Computed values

crystal, case, theory, remark, Gibbs free energy of activation ΔG‡ at 25 °C for the greatest climb from the reactants or any previously reached minimum [kJ/mol]
H3PO4-induced splitting of InCl2(H2O)-NHIn(OH)2(H2O) (InN model cluster) at its In–N bond under aqueous conditions, "alternative path (not the lowest found) with the incoming ligand adding to the metal first, 3 extra explicit waters, 1 M etchant", r2SCAN-D4/SMD//B3LYP-D4, "this method missed its lab check; the metal has fewer neighbors than in many solids, so may react far more easily than its film; the metal may hold too few waters; ωB97M-V's barriers on metals are below measured ones; forms with a further bridge, which can be much lower, were left out", 72.3